Simulation summary

1. potassium sodium vanadium fluoride KNa2VF6 (space group P21/c): r2SCAN+U calculated E_gap 1.9 eV